tetragonal BiNb (space group I4_1md) was studied in LAK, where its energy of formation equals 0.40 eV per atom.

P-AlTi3C was studied in MS2 (remark: doubtful: it includes the strain energy of another functional's geometry), where its energy of formation equals -0.61 eV per atom.

tetragonal ordered Hf0.25Zr0.5Ti0.25S2 (space group P-42m) was studied in GGA-PBEsol, where its energy of formation equals -1.34 eV per atom.

Within r2SCAN+D4, orthorhombic AlAgOSe (space group Pmm2) (remark: doubtful: it includes the strain energy of another functional's geometry) is found to have an energy of formation of -0.88 eV per atom.

Within PET-OMat-S (machine-learned potential), PtAuZn2Ge2 (space group R3m) is found to have an energy of formation of -0.25 eV per atom.

Within SevenNet-0 (machine-learned potential), TlAlPAs (space group P3m1) is found to have an energy of formation of -0.16 eV per atom.

Measurements on NbN (phase not stated) find a formation enthalpy of -56.2 kcal/mol, or -1.22 eV/atom (298 K). hexagonal NbN (space group P6_3mc) was studied in r2SCAN meta-GGA, where its energy of formation equals -0.90 eV per atom.

monoclinic RuPtGeSi (space group P2_1) was studied in PET-OMat-S (machine-learned potential), where its energy of formation equals -0.40 eV per atom.

Within GGA-PBE, Al2Rh (space group P4/mmm) is found to have an energy of formation of -0.69 eV per atom.

monoclinic ordered Zn0.5Cd0.5Cu2O3 (space group Cm) was studied in GGA-PBEsol, where its energy of formation equals -0.63 eV per atom.

Within MACE-MPA-0 (machine-learned potential), rhombohedral Ag7CuO4 (space group R-3m) is found to have an energy of formation of -0.22 eV per atom.

Within PBE+U, rhombohedral V3ZnO7 (space group R-3) is found to have an energy of formation of -2.29 eV per atom.

Within r2SCAN+D3(BJ), rhombohedral ordered In0.5Ga0.5Se (space group R3m) is found to have an energy of formation of -0.64 eV per atom.

rhombohedral ordered Cd0.2Zn0.8S (space group R3m) was studied in BLYP, where its energy of formation equals -0.87 eV per atom.

Within PET-OMat-S (machine-learned potential), rhombohedral Ni2MnFe4 (space group R-3m) is found to have an energy of formation of 0.10 eV per atom.

Within DFT-LDA, tetragonal ordered InP0.75As0.25 (space group I-42m) is found to have an energy of formation of -0.22 eV per atom.